| formula | symmetry | system | theory | remark | result |
|---|---|---|---|---|---|
| Au5Zn | P-62m, No. 189 | -1.5% strain applied along the [0001] axis | TPSS | - | density of states N(E) averaged over approximately EF ± 0.2 eV 0.273 states/eV per atom |
| ReCl6 | P-31m, No. 162 | - | DFT (LDA) | - | density of states N(E) averaged over approximately EF ± 0.2 eV 0.780 states/eV per atom; DOS spin polarization near EF 33.90 % |
| Rh3Zn | Imm2, No. 44 | (100) plane strained biaxially by +1.5% | v2-sregTM | - | density of states N(E) averaged over approximately EF ± 0.2 eV 0.760 states/eV per atom; Fermi-surface average of vF 3.920 10⁵ m/s |
| CaZn2Ga | R-3m, No. 166 | using the CaCu2Ga cell parameters | DFT-PBEsol | - | density of states N(E) averaged over approximately EF ± 0.2 eV 0.451 states/eV per atom; Fermi-surface average of vF 6.685 10⁵ m/s; Hill shear modulus 28.53 GPa; Hill-averaged Young's modulus 75.06 GPa; second-order elastic constant C11 153.9 GPa; second-order elastic constant C12 54.10 GPa |
| Nb3W5 | Im-3m, No. 229 | (001) plane strained biaxially by -1.2% | DFT-PBEsol | - | density of states N(E) averaged over approximately EF ± 0.2 eV 0.461 states/eV per atom; E_strained − E_unstrained 7.012 meV per atom; average in-plane stress (tensile positive) -5.860 GPa |
| HfFeRhIn | F-43m | - | LDA (VWN) | - | density of states N(E) averaged over approximately EF ± 0.2 eV 0.249 states/eV per atom; Fermi-surface average of vF 2.779 10⁵ m/s |
| Ag4Mg5In | P4/mmm, No. 123 | - | vdW-DF-cx | - | density of states N(E) averaged over approximately EF ± 0.2 eV 0.281 states/eV per atom |
| Zr5N4 | R-3m, No. 166 | - | HLE17 | - | density of states N(E) averaged over approximately EF ± 0.2 eV 0.523 states/eV per atom |
| Ta6FeBi2 | P-62m | - | AM05 | - | density of states N(E) averaged over approximately EF ± 0.2 eV 0.664 states/eV per atom |
| La2PdCuO6 | R-3, No. 148 | (0001) plane strained biaxially by +2% | mBEEF | - | density of states N(E) averaged over approximately EF ± 0.2 eV 0.468 states/eV per atom; E_strained − E_unstrained 7.704 meV per atom; average in-plane stress (tensile positive) 5.566 GPa |
| BaAlBr6 | Fm-3m, No. 225 | - | DFT-PBEsol | - | density of states N(E) averaged over approximately EF ± 0.2 eV 1.292 states/eV per atom |
| Co2ScO6 | P-31m | - | DFT-r2SCAN | - | density of states N(E) averaged over approximately EF ± 0.2 eV 0.494 states/eV per atom; DOS spin polarization near EF -100 %; largest atomic spin magnetic moment 0.791 μ_B |
| Hf2NbS3Te3 | P3m1, No. 156 | -3% (0001) biaxial strain, out-of-plane dimension fixed | EV93 | - | density of states N(E) averaged over approximately EF ± 0.2 eV 0.501 states/eV per atom |
| FeCuGa2 | P4/mmm, No. 123 | +1.2% strain applied along the [001] axis | DFT (LDA) | doubtful: it relaxed to a cell whose proportions differ from the given one's by over 8% | density of states N(E) averaged over approximately EF ± 0.2 eV 0.670 states/eV per atom; Fermi-surface average of vF 3.689 10⁵ m/s; largest atomic spin magnetic moment 0.000 μ_B; E_strained − E_unstrained 0.701 meV per atom; uniaxial stress (tension positive) 1.232 GPa |
| Pd6NiBi | P4/mmm, No. 123 | -2% strain applied along the [001] axis | DFT-PBEsol | - | density of states N(E) averaged over approximately EF ± 0.2 eV 1.402 states/eV per atom; DOS spin polarization near EF -40.12 %; largest atomic spin magnetic moment 0.655 μ_B; E_MCA (positive: easy axis, negative: easy plane) -0.071 meV per atom; uniaxial magnetocrystalline anisotropy constant Ku (positive for easy axis) -0.751 MJ/m³; orbital moment of the most magnetic element 0.089 μ_B |
| Co2NiAl5 | I4mm | +1.2% uniaxial strain along [100] | DFT (LDA) | - | density of states N(E) averaged over approximately EF ± 0.2 eV 0.467 states/eV per atom |
| TiFeSi | P6_3/mmc, No. 194 | - | DFT-PBEsol | - | density of states N(E) averaged over approximately EF ± 0.2 eV 0.892 states/eV per atom |
| Rh3Co2 | Cmmm, No. 65 | - | DFT-r2SCAN | - | density of states N(E) averaged over approximately EF ± 0.2 eV 0.929 states/eV per atom; DOS spin polarization near EF -10.27 %; largest atomic spin magnetic moment 2.205 μ_B |
| SrAuGe2 | Cmcm, No. 63 | +2% (001) biaxial strain, out-of-plane dimension fixed | DFT-r2SCAN | - | density of states N(E) averaged over approximately EF ± 0.2 eV 0.355 states/eV per atom; E_strained − E_unstrained 7.120 meV per atom; average in-plane stress (tensile positive) 2.582 GPa |
| RuCu3Al6 | P3m1 | - | DFT-PBEsol | - | density of states N(E) averaged over approximately EF ± 0.2 eV 0.205 states/eV per atom |
| ReB3 | R-3m, No. 166 | - | DFT-r2SCAN | - | density of states N(E) averaged over approximately EF ± 0.2 eV 0.321 states/eV per atom |
| NbRh2Co | P4/mmm, No. 123 | - | vdW-DF-cx | - | density of states N(E) averaged over approximately EF ± 0.2 eV 0.712 states/eV per atom; Fermi-surface average of vF 4.046 10⁵ m/s |
| Ti4InGa | C2/m | - | DFT-r2SCAN | doubtful: the average over energy may be far from the value at the Fermi level itself, and can even change the other way | density of states N(E) averaged over approximately EF ± 0.2 eV 0.753 states/eV per atom |
| TiMo2TaSi4 | Pmm2 | -1.2% biaxial strain in the (100) plane | LAK | doubtful | density of states N(E) averaged over approximately EF ± 0.2 eV 0.395 states/eV per atom |